First-principles data

1. initially clean Mo(110) with 7.2 H atoms added per nm², recoil ejection of MoH from the surface, MoH incl. shared ligands, outward surface-normal kick, 10 Mo-Mo, 1 Mo-H, 2 H-Mo surface bonds, Mo 1.11 Å below the top atom, 0.84 nm² cell, 0 K: r2SCAN meta-GGA mean Bader charge of the H bonded to it (before the kick) -0.43 e, mean Bader charge of the Mo bonded to it (before the kick) 0.11 e